First-principles data

compound, case, theory, remark, C_Q(⁶⁷Zn) [MHz], asymmetry parameter η of the electric field gradient tensor
low-density a-InGaZnO4 model with ρ = 5.24 g·cm⁻³, "Zn atom (bonded to 4 O at 1.93 to 1.99 Å), quenched, defect-free, sample ID 1", r2SCAN, such values missed their lab check; a learned potential made the glass, 11.3, 0.79